DFT results

* Li₂Cu₃Si (R3̄m, rhombohedral): phonons alone in r²SCAN, at 300 K 300 K mean free path of conduction electrons 8.6 nm, ρph(300 K) from r2SCAN with any SOC correction 12.51 μΩ cm